[v2-sregTM] N2ScY (R-3m), neutral yttrium vacancy, 28-site supercell (remark: doubtful: the moment doesn't fit the electron count, so bands are partly filled on this k-mesh): total spin magnetic moment of the cell = 1.797 μ_B, highest spin moment of any atom = 0.185 μ_B
[PET-MAD-S 1.6 (machine-learned potential)] Mg2HgZn2Se5 (I-4m2): bulk modulus B0 = 52 GPa
[DFT-LDA] Ti2Pt3Zn (C2/m), (100) surface, 4.1 Å film: electronic density of states near the Fermi level (within about 0.2 eV) = 0.869 states/eV per atom, highest spin moment of any atom = 0.001 μ_B
[GGA-PBEsol] CsHS(101) slab (I4/m), 18.0 Å thick layer: electron affinity = 1.1 eV
[r²SCAN] normal spinel Mg2O4Sn (Fd-3m): ΔEf = -2.5 eV per atom
[HSE] Sb3Se2Te2(110) slab (C2/m), 12.2 Å thick layer: WF = 4.2 eV
[GGA-PBEsol] HfMgO3 (R-3): ΔEf = -3.3 eV per atom
[vdW-DF3-opt2] Ti2MoWGe4Si4 (C222): V/N = 15 A^3/atom